H at an O vacancy site in amorphous Ga Zn oxide with Ga and Zn in the atomic ratio 1:5, charge 0, with H bonded to Ga at 1.64 Å, Ga at 1.73 Å, and 2.31 Å from the nearest O
functional: DFT (r2SCAN)
remark: a learned potential made the glass
net Bader charge of H: -0.45 e

hexagonal tantalum nitride (TaN) (space group P-62m), hydrogen diffusing interstitially, at the highest saddle for diffusion in three dimensions, H next to 1 N, host N displaced off the lattice sites
functional: DFT (r2SCAN)
H Bader charge: 0.16 e
Bader atomic volume of hydrogen: 1.8 Å³